[GGA-PBEsol] Pb2CuO2Br (R-3m) (remark: without LO-TO splitting): top zone-centre optical mode = 638 1/cm
[GGA-PBE] In2AsSb (P-4m2): mean atomic volume = 33 Å³/atom